DFT results

In experiments on LiGaS2 (Pna21), the band gap is 4.15 eV.
Q: What does revPBE give for lithium thiogallate (LiGaS$_{2}$) (R3m)?
A: The computed max. energy gap near E$_{F}$ is 0.702 eV and the computed HOMO-LUMO gap is 0.702 eV.

Q: What does DFT (PBEsol) give for CdMgS$_{2}$ (cadmium magnesium sulfide) (P3m1)?
A: The computed max. energy gap near E$_{F}$ is 1.785 eV and the computed HOMO-LUMO gap is 1.785 eV.

Task: estimate the PBE+D3(BJ) result for nitrogen replacing oxygen (NO) (next to 6 Mg) in Mg$_{6}$CdZnO$_{8}$ (magnesium cadmium zinc oxide) (P4/mmm) (1 of 16 replaced) (remark: doubtful: the moment doesn't fit the electron count, so bands are partly filled on this k-mesh).
Answer: computed max. energy gap near E$_{F}$ 1.676 eV and computed HOMO-LUMO gap 0.000 eV

Q: What does hybrid DFT (HSE06) give for TiV$_{2}$MoO$_{10}$ (titanium vanadium molybdenum oxide) (P4mm)?
A: The computed max. energy gap near E$_{F}$ is 2.571 eV and the computed HOMO-LUMO gap is 2.571 eV.